DFT results

1. amine-functionalized monoclinic HfO₂(001) bearing 3.8 bridging NH₂ and 3.8 bridging OH groups per square nanometer, F atom (bonded to 2 Hf of the surface) of reacted MoF6 (split into F5Mo (on O) and F (on Hf)), coverage 0.95 per nm²: PBEsol ΔSCF on r2SCAN+rVV10 geometries (remark: not checked against measurements; the surface is metastable, as it has a lower form; other products may be lower) E_B(F 1s) − E_B(F 1s, F bonded to Mo in MoF₆ gas) -3.68 eV